Computed values

formula & space group & case & theory & remark & result \\
\hline
CsKPdH2 & I4mm & (110) surface, 6.0 Å film & HSE06 hybrid DFT & - & slab thickness between the outermost nuclei 3.675 angstrom; shortest interatomic distance d_min 1.689 angstrom \\
Sn2Si4CGe5 & R3 & neutral vacancy on the Si sublattice (V_Si) (next to 4 Ge), 24-atom cell, from the pure elements & HSE06 hybrid DFT & doubtful: it includes the strain energy of another functional's geometry & E_f 1.68 eV \\